DFT results

Formula; Symmetry; System; Method; Remark; Result
C15 TiCo2; Fd-3m; +2% biaxial strain in the (110) plane; r²SCAN; -; "density of states within about 0.2 eV of the Fermi level 1.388 states/eV per atom; energy relative to the unstrained cell 12.27 meV/atom; mean in-plane stress, positive in tension 7.872 GPa"
1T-Se2Ta; P-3m1; ε_[1-100] = -2%, uniaxial; rev-vdW-DF2; -; "density of states within about 0.2 eV of the Fermi level 0.512 states/eV per atom; mean Fermi velocity 5.338 10⁵ m/s; energy relative to the unstrained cell 3.752 meV/atom; uniaxial stress, positive in tension -2.679 GPa"
Ca2HgNP; P4/mmm; -; GGA-PBEsol; -; "density of states within about 0.2 eV of the Fermi level 0.212 states/eV per atom; shear modulus (Hill average) 43.59 GPa; Young's modulus (Hill average) 109.3 GPa; elastic constant C11 141.4 GPa; elastic constant C12 26.88 GPa; elastic constant C13 44.64 GPa"
Hf2N4NbTi; P2/m; -; HSE03; -; density of states within about 0.2 eV of the Fermi level 0.335 states/eV per atom
AgCu2SbTe4; I-42m; -; vdW-DF-cx; -; density of states within about 0.2 eV of the Fermi level 0.239 states/eV per atom
NTa; Pm-3m; lattice fixed to that of WN; LDA; -; density of states within about 0.2 eV of the Fermi level 0.674 states/eV per atom
CNP2Ta4; P-3m1; lattice fixed to that of V4CP2N; GGA-PBEsol; -; density of states within about 0.2 eV of the Fermi level 0.344 states/eV per atom
NiAuIn2; P4/mmm; at 10 GPa; r²SCAN; -; "density of states within about 0.2 eV of the Fermi level 0.250 states/eV per atom; mean Fermi velocity 11.18 10⁵ m/s"
Bi2CdK2Sn; P3m1; lattice fixed to that of K2PbSnBi2; HSE; -; density of states within about 0.2 eV of the Fermi level 0.130 states/eV per atom
As4GaIn3; P-3m1; sheared by +3% between the [1-100] and [0001] axes; v2-sregTM; doubtful; density of states within about 0.2 eV of the Fermi level 0.387 states/eV per atom
FeKLu2S6; R-3; -; r2SCAN+rVV10; -; "density of states within about 0.2 eV of the Fermi level 0.264 states/eV per atom; spin polarisation near the Fermi level -29.22 %; largest spin moment on one atom 2.789 μB"
Cu6In2N; Fm-3m; lattice fixed to that of Ni6In2N; SOGGA; -; density of states within about 0.2 eV of the Fermi level 0.481 states/eV per atom
SrMg2Sn2; I4/mmm; -; LAK; -; density of states within about 0.2 eV of the Fermi level 0.302 states/eV per atom
N2S6V; R3; (0001)-plane biaxial strain: +1.5%; HISS; -; density of states within about 0.2 eV of the Fermi level 0.315 states/eV per atom
CdCuOS; P4/nmm; (100)-plane biaxial strain: +1.5%; HSE03; -; "density of states within about 0.2 eV of the Fermi level 0.169 states/eV per atom; energy relative to the unstrained cell 1.986 meV/atom; mean in-plane stress, positive in tension 1.154 GPa"
Ag2AuSr; R3m; -; vdW-DF-cx; -; "density of states within about 0.2 eV of the Fermi level 0.319 states/eV per atom; mean Fermi velocity 8.321 10⁵ m/s"
CaIrLa2; R3m; at p = 4 GPa; AM05; -; "density of states within about 0.2 eV of the Fermi level 1.119 states/eV per atom; mean Fermi velocity 2.706 10⁵ m/s"
AlW; P4/mmm; lattice fixed to that of TiAl; SCAN; -; "density of states within about 0.2 eV of the Fermi level 0.714 states/eV per atom; mean Fermi velocity 6.183 10⁵ m/s"
CuHgZr2; P4/mmm; -; r²SCAN; -; "density of states within about 0.2 eV of the Fermi level 1.075 states/eV per atom; mean Fermi velocity 3.782 10⁵ m/s"
TaW4; R-3m; -; OFR2; -; density of states within about 0.2 eV of the Fermi level 0.380 states/eV per atom
SSc2; P-3m1; -; WC; -; "density of states within about 0.2 eV of the Fermi level 1.042 states/eV per atom; mean Fermi velocity 2.151 10⁵ m/s"
HfIrPdSc; F-43m; -; BLYP+SOC; -; "density of states within about 0.2 eV of the Fermi level 0.716 states/eV per atom; mean Fermi velocity 3.987 10⁵ m/s"
NiRuSc2; P4/mmm; -; r²SCAN; -; "density of states within about 0.2 eV of the Fermi level 0.367 states/eV per atom; mean Fermi velocity 4.651 10⁵ m/s; shear modulus (Hill average) 64.89 GPa; Young's modulus (Hill average) 167.6 GPa; elastic constant C11 250.5 GPa; elastic constant C12 78.14 GPa"
Pt2Zr; Immm; -; HSEsol; -; "density of states within about 0.2 eV of the Fermi level 0.414 states/eV per atom; mean Fermi velocity 4.865 10⁵ m/s"
AlAsIn3N3; Pm; -; r²SCAN; -; density of states within about 0.2 eV of the Fermi level 0.157 states/eV per atom
Al2NTi6; P-3m1; -; GGA-PBEsol; -; "density of states within about 0.2 eV of the Fermi level 1.076 states/eV per atom; shear modulus (Hill average) 32.25 GPa; Young's modulus (Hill average) 89.61 GPa; elastic constant C11 201.6 GPa; elastic constant C12 122.5 GPa; elastic constant C13 72.73 GPa"
AsBiLu2; R-3m; -; MS-PBEl; -; "density of states within about 0.2 eV of the Fermi level 0.178 states/eV per atom; mean Fermi velocity 7.241 10⁵ m/s"
B6Hf2Zr; P6/mmm; -; LDA; -; density of states within about 0.2 eV of the Fermi level 0.082 states/eV per atom
In3S2Se2; C2/m; biaxially strained by -4.5% in the (001) plane, cell otherwise fixed; HSE; -; "density of states within about 0.2 eV of the Fermi level 0.162 states/eV per atom; energy relative to the unstrained cell 41.26 meV/atom; mean in-plane stress, positive in tension -6.888 GPa"
RuZn2Zr; P4/mmm; -; r²SCAN; -; "density of states within about 0.2 eV of the Fermi level 0.554 states/eV per atom; mean Fermi velocity 5.075 10⁵ m/s; Drude plasma energy (mean over directions) 5.884 eV; Drude plasma energy (in the basal plane) 6.341 eV; Drude plasma energy (along c) 4.843 eV; resistivity times mean free path, ρλ (mean over directions) 9.278 10⁻¹⁶ Ω m²"
Zr2Cd3; P4/nmm; -; MS-PBEl; doubtful; density of states within about 0.2 eV of the Fermi level 0.679 states/eV per atom
Ga3SiSr; I4mm; lattice fixed to that of SrAl3Si; HISS; doubtful; density of states within about 0.2 eV of the Fermi level 0.218 states/eV per atom